Calculated properties

With rVV10, we obtain for C4H10N2O4 in Pccn, No. 56 (ε_biax = +2% in the (010) plane, all other strains zero) an energy relative to the unstrained cell of 0.894 meV/atom and a mean in-plane stress, positive in tension of 0.792 GPa.
With SCAN, we obtain for Ba2MnGa2O6 in R-3m, No. 166 (P = 5 GPa) a net magnetic moment of 0.27 μB per atom.
With r2SCAN+D3(BJ), we obtain for BI3 in P63/m (at 2 GPa) a hole mass (harmonic mean over directions) of 1.140 m_e.
With LAK, we obtain for WHfSi3C5 in P3m1, No. 156 a density of states within about 0.2 eV of the Fermi level of 0.295 states/eV per atom.
Calculations on CFN in I4mm, No. 107 with HSE06+D3 yield a theoretical band gap of 7.60 eV.
In experiments on CeAu2Si2 (I4/mmm), a = 4.326, c = 10.24 Å (ThCr2Si2 type, X-ray powder diffraction). Calculations on CeAu2Si2 in I4/mmm, No. 139 with DFT-PBEsol yield a lattice constant a of 4.262 Å, a lattice constant c of 10.14 Å, a density of 10.64 g/cm³ and a mean distance to the nearest neighbour of 2.584 Å.
Calculations on Pd2NiSn in P4/mmm, No. 123 with TM yield a mean Fermi velocity of 1.779 10⁵ m/s.
Calculations on C8H7BrO2Ru in P-1, No. 2 (P = 4 GPa) with HSEsol yield a theoretical band gap of 3.59 eV.
With HSE06+D3, we obtain for TiZr3SSe7 in P3m1, No. 156 (under biaxial strain of +1.2% in the (0001) plane) a lattice constant a of 3.751 Å, a lattice constant c of 24.78 Å, a density of 4.985 g/cm³, a mean distance to the nearest neighbour of 2.638 Å, a shortest distance from Ti to its first shell of neighbours of 2.591 Å and a longest distance from Ti to its first shell of neighbours of 2.591 Å.
Calculations on SnZnSeTe in P2_1/m, No. 11 with PET-MAD-S 1.6 (machine-learned potential) (remark: doubtful: it includes the strain energy of another functional's geometry) yield a formation energy of -0.44 eV per atom.
Calculations on La2AlInO6 in R-3, No. 148 with vdW-DF-cx yield a formation energy of -3.19 eV per atom.
With SevenNet-0 (machine-learned potential), we obtain for Fe9Co2Pt in P4/mmm, No. 123 (remark: doubtful: it relaxed to a cell whose proportions differ from the given one's by over 8%) an elastic constant C44 of 97.61 GPa, a Poisson's ratio (Hill average) of 0.418, a longitudinal speed of sound in a polycrystal of 5.624 km/s, a transverse speed of sound in a polycrystal of 2.111 km/s and an elastic Debye temperature of 310.7 K.